low-density amorphous InGaZnO4 (4.75 g/cm³), O atom (bonded to 2 In, 1 Ga and 1 Zn; 3.62 Å from the defect) at interstitial H (charge +1; as a hydroxyl; nearest metals In at 2.6 Å, In at 2.7 Å, Zn at 3.0 Å, Zn at 3.6 Å and Zn at 3.8 Å) / r2SCAN (remark: not checked against measurements; a learned potential made the glass; without the cell's charged background, about 0.2 eV higher per unit of positive charge; with the core hole its sign may differ) / initial-state O 1s binding-energy shift (relative to its element's mean in the defect-free film): 0.48 eV / initial-state O 1s binding-energy shift (relative to the same atom without the defect): 0.29 eV